Computed values

| crystal | space group | system | method | result |
|---|---|---|---|---|
| hexagonal YSH | #194 | same cell size and shape as CeSH | DFT (r2SCAN) | lowest zone-centre optic mode frequency (negative when imaginary) 94.98 cm⁻¹ |
| trigonal ordered ZrS0.5Se1.25Te0.25 | #156 | - | r2SCAN+D3(BJ) | lowest zone-centre optic mode frequency (negative when imaginary) 17.17 cm⁻¹ |
| tetragonal ordered PdIn0.5Ga0.5 | #123 | - | DFT (r2SCAN) | lowest zone-centre optic mode frequency (negative when imaginary) 72.67 cm⁻¹ |
| trigonal Hf2PtS5Se | #156 | - | r2SCAN+D3(BJ) | lowest zone-centre optic mode frequency (negative when imaginary) 21.00 cm⁻¹ |
| 1T-titanium(IV) sulfide | - | - | rVV10 | lowest zone-centre optic mode frequency (negative when imaginary) 106.0 cm⁻¹ |
| hexagonal BaPd2Cu3 | #191 | - | PET-OMat-S (machine-learned potential) | lowest zone-centre optic mode frequency (negative when imaginary) 61.68 cm⁻¹ |
| monoclinic Ga2AlB2N5 | #8 | - | DFT (PBEsol) | lowest zone-centre optic mode frequency (negative when imaginary) 159.6 cm⁻¹; mean high-frequency relative permittivity 5.345; orientationally averaged refractive index in the long-wavelength limit 2.312 |
| rhombohedral PtCoO2 | #166 | biaxially strained by +3% in the (10-10) plane | PET-OMat-S (machine-learned potential) | lowest zone-centre optic mode frequency (negative when imaginary) 152.8 cm⁻¹ |
| tetragonal AuIn2AsTe2 | #119 | - | PET-OMAD-S (machine-learned potential) | lowest zone-centre optic mode frequency (negative when imaginary) 24.88 cm⁻¹ |
| orthorhombic ordered Sr0.5Ca0.5Mg2SiSn | #38 | same cell size and shape as SrCaMg4Ga2Sn2 | PET-MAD-S 1.6 (machine-learned potential) | lowest zone-centre optic mode frequency (negative when imaginary) 75.20 cm⁻¹ |
| rhombohedral Y6SbO12 | #148 | - | DFT (r2SCAN) | lowest zone-centre optic mode frequency (negative when imaginary) 126.8 cm⁻¹ |
| tetragonal TiCu3 | #139 | same cell size and shape as TiAl3 | MACE-MPA-0 (machine-learned potential) | lowest zone-centre optic mode frequency (negative when imaginary) 49.66 cm⁻¹ |